r2SCAN+rVV10 predicts that B2 YCu has an atomic volume of 20.5 Å³ per atom.
r²SCAN predicts that rhombohedral Br1 F2 Y1 (space group R-3m) has an atomic volume of 18.1 Å³ per atom.